Simulation summary

When a shorted FeCAP made of (001)-oriented Pca21 HfO₂ and Mo(110) electrodes (8 cation planes thick, bcc Mo strained to fit the film, abrupt single-domain model, polarization counted from cubic fluorite, with 1 O added for each outermost cation at its top interface, polarized away from the top interface, planes counted from the interface that the polarization points away from) is calculated with r2SCAN+rVV10 (remark: not checked against measurements), the plane-resolved DOS at E = EF in cation plane no. 1 is 0.030 per eV per cation, the plane-resolved DOS at E = EF in cation plane no. 2 is 0.0014 per eV per cation, the plane-resolved DOS at E = EF in cation plane no. 3 is 9.8e-05 per eV per cation, the plane-resolved DOS at E = EF in cation plane no. 4 is 8.6e-06 per eV per cation, the plane-resolved DOS at E = EF in cation plane no. 5 is 3.5e-05 per eV per cation and the plane-resolved DOS at E = EF in cation plane no. 6 is 0.00052 per eV per cation. We ran r2SCAN+rVV10 on (0001)-oriented wurtzite AlN between shorted (111)-oriented aluminum electrodes (8 cation planes thick, fcc Al strained to fit the film, abrupt single-domain model, polarized from bottom to top, with one N vacancy in the layer of cation plane 3 from the bottom, one per 58 Å², neutral cell, planes counted from the interface that the polarization points away from) (remark: not checked against measurements; an electrode reconstructed) and found that its plane-resolved DOS at E = EF in cation plane no. 1 is 0.0039 per eV per cation, its plane-resolved DOS at E = EF in cation plane no. 2 is 0.00059 per eV per cation, its plane-resolved DOS at E = EF in cation plane no. 3 is 7.4e-05 per eV per cation, its plane-resolved DOS at E = EF in cation plane no. 4 is 1e-05 per eV per cation, its plane-resolved DOS at E = EF in cation plane no. 5 is 4e-05 per eV per cation and its plane-resolved DOS at E = EF in cation plane no. 6 is 0.00034 per eV per cation. When a KNbO₃(001) thin-film capacitor (polar tetragonal P4mm phase) with VN(001) electrodes at zero bias (short circuit) (16 cation planes thick, ending in NbO2 below and KO above, rock-salt VN strained to fit the film, started as one domain, polarized toward the top interface, polarity named as it started, planes counted from the interface that the polarization points away from) is calculated with r2SCAN+rVV10 (remark: not checked against measurements; the film split into two opposed domains, so its polarization and field are only means), the plane-resolved DOS at E = EF in cation plane no. 1 is 0.17 per eV per cation, the plane-resolved DOS at E = EF in cation plane no. 2 is 0.0039 per eV per cation, the plane-resolved DOS at E = EF in cation plane no. 3 is 0.55 per eV per cation, the plane-resolved DOS at E = EF in cation plane no. 4 is 0.0074 per eV per cation, the plane-resolved DOS at E = EF in cation plane no. 5 is 0.62 per eV per cation and the plane-resolved DOS at E = EF in cation plane no. 6 is 0.010 per eV per cation.